- BeBi18In4NZr30 (0001) (#157): DFT-PBEsol surface formation energy 1.1 J/m2
- ordered OsGe0.5Si0.5 (10-2) (#4): DFT-r2SCAN surface formation energy 2.0 J/m2